We ran HSE06 on an O vacancy near the interface of Al2O3 on In0.5Ga0.5As(110) (0.3 Å into the amorphous Al2O3 from interface 1, the upper (110) face of In0.5Ga0.5As against Al2O3, at a site bonded to 2 Al + 1 Ga, Fermi level at the VBM of In0.5Ga0.5As, against O2 molecules) (remark: one site in one model; includes a wider rearrangement of the stack; not converged with the cell's size; not checked against measurements) and found that its formation energy, charge state 0 is 3.72 eV.
We ran r2SCAN+rVV10//rev-vdW-DF2 on PtO(CH2CHCH2)/Pt(111) (remark: the same calculation in rev-vdW-DF2 missed its lab check) and found that its energy of formation from Pt(s), CH4(g), H2O(g) and H2(g) is 4.12 eV.
We ran HSE06 on Ga on Hf's site near the interface of amorphous HfO2 on amorphous InGa3Zn2O8 (6.1 Å into the amorphous HfO2 from interface 1, at a site bonded to 7 O, Fermi level at the VBM of amorphous InGa3Zn2O8, against α-Ga and hcp Hf) (remark: one site in one model; includes a wider rearrangement of the stack; a hybrid's energy for a metal is a doubtful reference; not checked against measurements) and found that its formation energy, charge state +2 is 4.12 eV and its formation energy, charge state +1 is 5.57 eV.
We ran HSE06 on H interstitial adjacent to the Ga-terminated GaAs(001)/HfO2 interface (0.7 Å into the amorphous HfO2 from interface 2, the lower cation-terminated (001) face of GaAs against HfO2, bonded to 1 O at charge +1, bonded to 1 O at charge -1, Fermi level at the VBM of GaAs, against H2 molecules) (remark: one site in one model; the H stays a proton, with its electrons on the stack's own atoms; not checked against measurements) and found that its formation energy, charge state 0 is 0.46 eV and its formation energy, charge state -1 is 1.55 eV.
We ran r2SCAN on one Cl atom replacing one O atom in amorphous Ga-Zn oxide (Ga:Zn atomic ratio 1:2) (at an O site originally bonded to Ga at 1.86 Å, Ga at 1.88 Å, Zn at 1.96 Å, Fermi level at the conduction band minimum, against ½Cl2 and ½O2) (remark: a learned potential made the glass; not checked against measurements; one site in one model; includes a lasting rearrangement of the glass) and found that its formation energy of the defect in the +1 charge state is 1.98 eV.
We ran r2SCAN on an Al vacancy near the SiO2/Al0.25Ga0.75N interface, polar faces of Al0.25Ga0.75N (5.8 Å into the Al0.25Ga0.75N from interface 1, the metal face, (0001), of Al0.25Ga0.75N against SiO2, at a site bonded to 4 N, Fermi level at the VBM of Al0.25Ga0.75N, against fcc Al) (remark: one site in one model; a broken-symmetry spin state; not checked against measurements) and found that its formation energy, charge state +1 is 9.10 eV.
When interstitial H near the Ge(110)/GeO2 interface (5.6 Å into the amorphous GeO2 from interface 2, bonded to 1 O at charge +1, bonded to 1 O at charge -1, Fermi level at the VBM of Ge, against H2 molecules) is calculated with r2SCAN (remark: one site in one model; its rebonding leaves an atom further out short of a bond; the H stays a proton, with its electrons on the stack's own atoms; not checked against measurements), the formation energy, charge state 0 is 0.75 eV and the formation energy, charge state -1 is 1.29 eV.
When the Ru(CH3C(CH2)CH3)Cl(CO)3 adsorbate on the (Al,Ru)-terminated RuAl(110) slab is calculated with rev-vdW-DF2 (remark: this method missed its lab check; a ligand is bound by another atom than usual), the E_f [Ru(s)/CH4(g)/H2O(g)/HCl(g)/H2(g) references] is 4.05 eV.
We ran RPBE//rev-vdW-DF2 on CF2C(O)CHC(CF3)O on η2-CuAl(001), Al/Cu termination, axes chosen so that b < c < a (remark: the same calculation in rev-vdW-DF2 missed its lab check; some starts fell apart, so it may be short-lived) and found that its formation energy w.r.t. H2O(g) + CH4(g) + HF(g) + H2(g) is 9.36 eV.
When interstitial F in amorphous In-Zn oxide (In:Zn = 2:1) (at a site where it rests at charge -1 as a fluoride ion, with F bonded to Zn at 1.95 Å, In at 2.30 Å, Zn at 2.47 Å, Fermi level at the conduction band minimum, against ½F2) is calculated with r2SCAN (remark: a learned potential made the glass; not checked against measurements; one site in one model; includes a lasting rearrangement of the glass), the formation energy of the defect in the -1 charge state is -3.02 eV.
When oxygen interstitial (O_i) in amorphous Ga-Zn oxide with Ga:Zn = 1:1 (at a site where it rests at charge 0 as a peroxide ion, with O bonded to Ga at 1.92 Å, Ga at 1.93 Å, and O bonded to Zn at 2.04 Å, Zn at 2.13 Å, Fermi level at the conduction band minimum, against ½O2) is calculated with HSE06 (relaxed in HSE06) (remark: a learned potential made the glass; not checked against measurements, and a related check on crystals missed; one site in one model; may include the glass's own relaxation; includes a lasting rearrangement of the glass), the formation energy of the defect in the -2 charge state is -1.89 eV.
When surface-bound CH3CH2CH2 on aluminum-terminated NiAl(100) is calculated with optB88-vdW//rev-vdW-DF2 (remark: the same calculation in rev-vdW-DF2 missed its lab check), the ΔE_form (ref. CH4(g) and H2(g)) is 0.90 eV.